First-principles data

PBEsol on HSE06 geometries gives the V_B–N_B pair in h-boron nitride (at the measured lattice, charge -2, spin 1/2, about C1 symmetry, nucleus: B with 3 N at 1.43 to 1.47 Å, 2.46 Å from the atom with the most spin) an isotropic ¹¹B hyperfine coupling constant of -1.50 MHz, a ¹¹B anisotropic hyperfine constant b (A∥ = a + 2b) of 0.45 MHz, an e²qQ/h for ¹¹B of 3.17 MHz and a spin density integrated over the atom's Voronoi cell of 0.009 electrons.